[r2SCAN+D3(BJ)] Cd3MgS2Se2 [Fmm2, No. 42]: electron effective mass = 0.17 m_e
[PBEsol] Rb2LiBi [Cmcm]: electron effective mass = 0.10 m_e
[PBEsol] Na3LiZr2Se6 [C2/m]: electron effective mass = 0.63 m_e
[r2SCAN] NaBC [P-6m2]: electron effective mass = 0.34 m_e
[rev-vdW-DF2] As2CaMg4P2Sr [Cm, No. 8] (remark: doubtful): electron effective mass = 0.38 m_e
[WC] Ga2Mg3O6 [R3m, No. 160]: electron effective mass = 0.28 m_e
[EV93] Br2Cs3FHRb [Pm, No. 6]: electron effective mass = 0.77 m_e
[r2SCAN] Br5CaClLi2Mg [P1, No. 1]: electron effective mass = 0.36 m_e
[r2SCAN+rVV10] Cd2Zn3SSe4 [R3m]: electron effective mass = 0.12 m_e
[r2SCAN] CsS2Sc [C2/c, No. 15]: electron effective mass = 1.46 m_e
[PBEsol] Ag4BaCaS4 [C2/m, No. 12]: electron effective mass = 0.15 m_e
[r2SCAN] AlIn3P2AsSb [P1]: electron effective mass = 0.08 m_e
[LDA] CdS2Te2Zn3 [Pm, No. 6]: electron effective mass = 0.11 m_e
[r2SCAN] CdHgSe4Zn2 [P-42m, No. 111]: electron effective mass = 0.08 m_e
[PBEsol] C2SiTi [P63mc, No. 186]: electron effective mass = 0.36 m_e
[HSE06] CaCd2O4Zn [Imma, No. 74]: electron effective mass = 0.23 m_e